Computed values

ZrO₂:Gd (Pca2₁, 6.25% cation-site substitution, 1.56% of O sites vacant for charge balance), ε_biax = -1%, (111) film, one Zr₃₀Gd₂O₆₃ SQS, monodomain, axes: 1 long, 3 along P (P = 0 in fluorite)
functional: r²SCAN
remark: not checked against measurements
elastic stiffness coefficient c11 (Voigt notation): 355 GPa
elastic stiffness coefficient c22 (Voigt notation): 385 GPa
elastic stiffness coefficient c33 (Voigt notation): 392 GPa
elastic stiffness coefficient c23 (Voigt notation): 137 GPa
elastic stiffness coefficient c13 (Voigt notation): 120 GPa
elastic stiffness coefficient c12 (Voigt notation): 151 GPa

charge-compensated Y/Ge co-doped polar orthorhombic Hf₀.₅Zr₀.₅O₂ (Pca2_1) with Y on 6.25% and Ge on 3.12% of cation sites and vacancies on 1.56% of O sites, σ = 0, Zr₁₅Hf₁₄Y₂GeO₆₃ SQS (one configuration), monodomain, direction 1 = longest axis, direction 3 = +P defined from the fluorite structure
functional: GGA-PBEsol
remark: not checked against measurements
elastic stiffness coefficient c11 (Voigt notation): 315 GPa
elastic stiffness coefficient c22 (Voigt notation): 371 GPa
elastic stiffness coefficient c33 (Voigt notation): 366 GPa
elastic stiffness coefficient c23 (Voigt notation): 124 GPa
elastic stiffness coefficient c13 (Voigt notation): 100 GPa
elastic stiffness coefficient c12 (Voigt notation): 131 GPa